[one-shot HSE06 on r2SCAN+rVV10 orbitals and geometries] unsupported (011) nanosheet comprising 8 cationic layers of m-Hf0.5Zr0.5O2 (P21/c), layered Hf/Zr ordering, 3 adsorbed HCl per face, 38 Å² surface cell (remark: not checked against measurements; some molecules are loosely bound and turn easily; sensitive to the arrangement of H; the k-mesh can miss a band edge): electron affinity from the bulk band edge for the surface with the higher vacuum level = 4.05 eV, electron affinity from the bulk CBM at the surface with the lower vacuum level = 3.27 eV
[DD-PBE0 on HSE06 geometries] corundum (Al2O3), complex of H at an interstitial site and a Hf-for-Al substitution, spin-1/2 center with charge -1 and roughly C1 symmetry: spin population summed over all Al atoms = 0.05 electrons, spin population summed over all H atoms = 0.07 electrons, spin population summed over all Hf atoms = 0.59 electrons, spin population summed over all O atoms = 0.28 electrons